Simulation summary

compound & symmetry & method & E$_{form}$ [eV/atom] \\
\hline
La$_3$Ga & P6$_3$/mmc & DFT-r2SCAN & -0.35 \\
NdMnIr$_3$B & P6/mmm & DFT-r2SCAN & -0.68 \\
CaRh2GaSi & I4mm & r²SCAN+rVV10 & -0.92 \\
LiOsGe & Pnma & DFT-r2SCAN & -0.06 \\
Al$_3$BO$_6$ & Pmn2$_1$ & r²SCAN+U & -3.17 \\
RaPbF6 & R-3m & DFT-r2SCAN & -2.94 \\
Ac2AlTiO6 & I4/mmm & r²SCAN+U & -3.62 \\
MoF$_3$ & R$\bar{3}$c & DFT-PBE & -2.23 \\
SrAgAs & P6$_3$/mmc & DFT-PBEsol & -0.81 \\
LaYNi$_2$C$_4$ & Amm2 & DFT-r2SCAN & -0.40 \\
MgMn$_4$O$_8$ & P$\bar{1}$ & r²SCAN+U & -2.07 \\
CsSnF3 & P213 & DFT-PBE & -2.49 \\